When monoclinic SrBiO<sub>3</sub> (space group #14) ((010)-plane biaxial strain: +1.5%) is calculated with PET-OMAD-S (machine-learned potential), the energy relative to the unstrained cell is 3.762 meV/atom and the mean in-plane stress, positive in tension is 2.590 GPa.

We ran PBEsol on trigonal Mg<sub>2</sub>Hg<sub>6</sub>S<sub>5</sub>Se<sub>3</sub> (space group #156) ((11-20)-plane biaxial strain: +2.4%) and found that its energy relative to the unstrained cell is 6.464 meV/atom and its mean in-plane stress, positive in tension is 1.736 GPa.

When MnAgIn2Te4 (space group I-42m) (+3% biaxial strain in the (001) plane, other dimensions held) is calculated with PET-OMat-S (machine-learned potential), the energy relative to the unstrained cell is 12.78 meV/atom and the mean in-plane stress, positive in tension is 1.805 GPa.

When NaBaTiBiO6 (space group F-43m) (biaxial ε∥ = +1%, (001) plane) is calculated with SevenNet-0+D3(BJ) (machine-learned potential), the energy relative to the unstrained cell is 2.335 meV/atom and the mean in-plane stress, positive in tension is 2.698 GPa.